First-principles data

Within DFT-PBE, BaSrNb₂O₆ [P4/mmm, #123] is found to have a V/N of 13.9 Å³ per atom.

Within revPBE, Sr2HfTiO6 [I4/m] (remark: doubtful: it includes the strain energy of another functional's geometry) is found to have a ΔE_f of -3.06 eV/atom.

Within MACE-MPA-0 (machine-learned potential), Ga₃Al₂Sb₂As₃ [R3m, #160] (remark: without LO-TO splitting) is found to have a highest optical phonon frequency at Γ of 337 cm⁻¹.

NbAg [P-6m2, #187] was studied in DFT-PBEsol, where its average DOS within approximately ±0.2 eV of the Fermi level equals 0.801 states/eV per atom and its Fermi-surface average of v_F equals 5.521 10⁵ m/s.

Within DFT-PBEsol, CaCdAsI [Pmm2, #25] is found to have a V/N of 37.3 Å³ per atom.

RuPdGe2 [Pmn21] (+1.5% biaxial strain in the (100) plane) was studied in DFT-PBE, where its calculated E_gap equals 0.00 eV.

Ag₆SnBi [Pmm2, #25] was studied in DFT-PBE, where its V/N equals 20.3 Å³ per atom.

Within r2SCAN+D3(BJ), selenium (Se) [Pmma, #51] ((001) plane strained biaxially by -1.5%) is found to have a maximum distance from Se to its first-shell neighbors of 2.660 Å and a strain along the (001) plane normal of 1.358 %.

WVP₂I₂ [P-6m2, #187] was studied in rev-vdW-DF2, where its theoretical density equals 6.962 g/cm³, its ⟨d_NN⟩ equals 2.590 Å, its lattice parameter along the a axis equals 3.491 Å, its unit-cell parameter c equals 12.44 Å and its V-site bond length averaged over the 6 nearest neighbours equals 2.335 Å.

Within PET-OMat-S (machine-learned potential), Ca3Ag3P2As [P-6] (-1% uniaxial strain along [1-100]) is found to have an elastic strain energy of 0.587 meV atom⁻¹ and a uniaxial stress (tension positive) of -0.929 GPa.

CdZnV2O7 [Ima2] was studied in PBE+U, where its lattice parameter along the a axis equals 6.944 Å, its lattice parameter b equals 9.977 Å and its unit-cell parameter c equals 7.350 Å.

Within PET-OMat-S (machine-learned potential), Sn4S7Se [R3m] (-1.2% uniaxial strain along [11-20]) is found to have an elastic strain energy of 0.737 meV atom⁻¹ and a uniaxial stress (tension positive) of -0.821 GPa.

Within DFT (LDA), GeSi₅N₈ [I-4, #82] (remark: doubtful) is found to have a reciprocal of the direction-averaged inverse hole effective mass of 1.372 m0.

Within PBE+D3(BJ), Zr2TiMoSe8 [P2/m] (-1.5% uniaxial strain along [010]) is found to have a V/N of 21.6 Å³ per atom.

cubic PbTiO3 [Pm-3m] (on the lattice of BaTiO3) was studied in DFT-PBE, where its compression modulus equals 146 GPa. Measurements on unstrained PbTiO3 (tetragonal perovskite, P4mm) find a bulk modulus of 82.4 GPa (Birch-Murnaghan fit, K0' assumed 4.0, X-ray diffraction compression).

Within DFT-HSE06, stannic oxide (SnO₂) [P6₂22, #180] is found to have a calculated E_gap of 3.71 eV. Experimentally, SnO2 (tetragonal) has a band gap of 3.6 eV (bulk value).